[DFT (r2SCAN)] orthorhombic Ir3B2 (space group Fdd2, #43), dilute Hg solute: heat of solution of Hg on Ir's site = 1.49 eV, heat of solution of Hg on Ir's site at saturation = 1.49 eV, change of volume by one atom of Hg on Ir's site = 4.6 Å³